Calculated properties

| Compound | Symmetry | System | Theory | Remark | Result |
|---|---|---|---|---|---|
| CuAu-ordered InGaP2 | - | (001) biaxial strain, ε = +1.2% | CHGNet 0.3.0 (machine-learned potential) | - | average volume per atom 23.1 Å3/atom |
| Ni1 O3 Se1 | Pnma, orthorhombic | - | TM | not the ground state | net spin moment 0.40 Bohr magnetons per atom |
| N3 Sr3 V1 | Cmcm, orthorhombic | - | GW (G₀W₀@HSE06) | - | calculated smallest valence-to-conduction band gap at the same k-point 2.318 eV |
| Nb1 Pt1 | Pm-3m, cubic | - | WC | doubtful: the cell is unstable against strain in DFT | elastic stiffness constant C11 100.7 GPa; elastic stiffness constant C12 309.5 GPa; elastic stiffness constant C44 43.60 GPa |
| B6 K1 | Pm-3m, cubic | - | GGA-PBEsol | - | average volume per atom 10.6 Å3/atom |
| VZnCd2Ga3 | C2/m | - | GGA-PBEsol | - | formation enthalpy -0.02 eV/atom |
| Co1 La2 Mn1 O6 | R-3, rhombohedral | - | GGA-PBEsol | - | formation enthalpy -2.54 eV/atom |
| As1 La2 N1 | P4/mmm, tetragonal | - | r²SCAN | doubtful: the gap is so narrow that the bands may be crossed or inverted | calculated smallest valence-to-conduction band gap at the same k-point 0.025 eV |
| Al1 C1 Ti1 W1 | P-3m1, trigonal | - | PET-OMat-S (machine-learned potential) | - | elastic stiffness constant C44 117.9 GPa; isotropic Poisson ratio (VRH) 0.221; longitudinal sound velocity v_l (polycrystalline) 6.099 km/s; transverse elastic wave velocity in the polycrystal 3.650 km/s; Debye temperature (elastic) 502.0 K |
| Br3 H1 Si1 | P6_3, hexagonal | pressure: 2 GPa | HSE06+D3 | - | ΔV/V -21.59 % |
| Ga1 Li1 Pt1 Ti1 | P4/nmm, tetragonal | - | GGA-PBEsol | - | DOS within ~0.4 eV of E_F 0.449 states/eV per atom; energy relative to the F-43m ordering 283.7 meV per atom |
| C4 Ta1 V2 W1 | C2/m, monoclinic | in the ZrWV2C4 lattice | PET-OMat-S (machine-learned potential) | - | isotropic shear modulus μ (Hill approximation) 158.2 GPa; Hill Young's modulus E_H 392.8 GPa; isotropic Poisson ratio (VRH) 0.242; longitudinal sound velocity v_l (polycrystalline) 6.709 km/s; transverse elastic wave velocity in the polycrystal 3.916 km/s; Debye temperature (elastic) 593.2 K |
| Al1 Na1 S2 | P-3m1, trigonal | - | SevenNet-0+D3(BJ) (machine-learned potential) | - | bulk modulus B 65 GPa |
| stibnite Sb2S3 | - | sheared by +2.25% between the [001] and [010] axes | r2SCAN+D3(BJ) | - | directionally averaged hole effective mass (harmonic mean) 0.657 m₀; total energy per atom referenced to zero strain 1.257 meV per atom; τ 0.729 GPa |
| B35 FeGe | - | - | TM | doubtful: it includes the strain energy of another functional's geometry | formation enthalpy -0.19 eV/atom |
| A15 V3Pd | - | - | r2SCAN+D3(BJ)+SOC | - | DOS within ~0.2 eV of E_F 1.486 states/eV per atom |